{"compound": "Cu2BeSiSe4", "space_group": "Pmn21", "method": "DFT (r2SCAN)", "E_form [eV per atom]": -0.5}
{"compound": "lead tungstate (PbWO4)", "space_group": "I41/amd", "method": "r2SCAN+rVV10", "E_form [eV per atom]": -2.0, "experiment": "PbWO4 (I41/a): formation enthalpy = -1121 kJ/mol, or -1.9369 eV/atom (298 K)"}
{"compound": "Rb3Mo2Cl9", "space_group": "R3m", "method": "DFT-PBE", "E_form [eV per atom]": -1.5}
{"compound": "BeSiN2", "space_group": "P-3m1", "method": "r2SCAN+rVV10", "E_form [eV per atom]": -1.3}